Calculated properties

A sheet of WTe2 (-3% uniaxial strain along a shortest lattice vector) was studied in HSE06@PBE (remark: doubtful: the step to a band edge, which was taken from another method's bands, may not hold here), where its computed band gap equals 1.62 eV. CsAu3Se2 in P-3m1 (-2.25% biaxial strain in the (10-10) plane, other dimensions held) was studied in DFT-PBEsol, where its static k value equals 9.7. Within PET-OMat-S (machine-learned potential), C2SnTi4Zn in P-6m2, hexagonal is found to have a formation enthalpy of -0.67 eV atom⁻¹. Sb2Te3 in R-3m (at 4.5 GPa) was studied in DFT (LDA), where its C44 equals 65.29 GPa. AlLa2NiO6 in P4/mmm, tetragonal was studied in DFT-PBEsol, where its mean density of states in a window of roughly ±0.2 eV centred on E_F equals 0.099 states/eV per atom and its spin polarization ratio near the Fermi energy equals 0.50 %. Within PET-OMat-S+D3(BJ) (machine-learned potential), ordered AlP0.8As0.2 in I-4, tetragonal is found to have a formation enthalpy of -0.54 eV atom⁻¹. MoSeTe in P-6m2, hexagonal (+1.8% shear deformation between [11-20] and [1-100]) was studied in HSE06@PBE, where its computed band gap equals 1.04 eV. Within rev-vdW-DF2, CdCl2-type Cl2Co in R-3m, rhombohedral is found to have a density ρ of 3.604 g cm⁻³, a nearest-neighbor distance averaged over all atoms of 2.415 angstrom, a cell length a of 3.478 angstrom, a unit-cell edge length c of 17.14 angstrom and an average Co-site bond length (6 nearest neighbors) of 2.415 angstrom. Experiment gives it a density of 3.356 g/cm³ (CdCl2 type) and a = 3.56, c = 17.44 Å (C19). Within GFN1-xTB (tight binding), ordered NiGe0.25Si0.75 in Pm, monoclinic (remark: doubtful: it relaxed to a cell whose proportions differ from the given one's by over 8%) is found to have a frequency of the lowest Γ-point optical mode (negative values denote imaginary frequencies) of 77.02 cm-1. Al2PAs in P3m1 was studied in DFT-PBEsol, where its mean atomic volume equals 21.7 Å^3/atom. cubic RbCdF3 in Pm-3m was studied in DFT-HSE06, where its computed E_g (direct) equals 6.985 eV. Within PBE0@PBE, ordered MoS0.5SeTe0.5 in P3m1, trigonal (+1.5% (0001) biaxial strain) is found to have a computed E_g (direct) of 1.805 eV.